Simulation summary

r2SCAN+D3(BJ) gives CSi2O6 (C222) (remark: doubtful) a reciprocal of the direction-averaged inverse hole effective mass of 2.486 m_0.